| crystal | space group | case | measured | theory | result |
|---|---|---|---|---|---|
| CuAl3 | P4/mmm | - | - | GGA-PBE | lattice constant a 2.801 Å; c-axis lattice parameter 7.728 Å |
| ordered Zr₀.₄Ti₀.₆N | C2/m, monoclinic | - | - | GGA-PBEsol | lattice constant a 9.725 Å; cell parameter along the b axis 4.379 Å; c-axis lattice parameter 6.878 Å; calculated density 6.336 g/cc; avg. NN distance r_NN 2.123 Å; lattice parameter β (conventional cell) 134.9 degrees |
| Se | P3121 | - | band gap = 1.79 eV (hexagonal (grey, metallic), 300 K) | PBEsol0 | computed maximum bandgap in the neighbourhood of the Fermi energy 1.728 eV; computed occupied-unoccupied gap 1.728 eV |
| MnFeNi₂ | P4/mmm, tetragonal | Cu_Ni defect, 12.5% Cu substitution | - | GGA-PBE | maximum atom-resolved spin moment 3.394 μ_B |